First-principles data

Formula & Case & Functional & Remark & Nearest Cu neighbor distance of the H solute [Å] & Nearest Ta neighbor distance of the H solute [Å] & net Bader charge of the H solute [e] & V_Vor(H solute) [Å3] \\
\hline
H at the coincidence heterointerface formed by Ta-terminated trigonal Ta2N(0001) and Cu(111) & most stable site, one solute atom per 0.72 nm², matched at 13:9 surface cells, rotated by 13.9°, Ta2N strained by -1.2% and -1.2% & DFT (r2SCAN) & an idealized interface, with no sites tried inside the Ta2N & 1.86 & 1.94 & -0.62 & 9.1 \\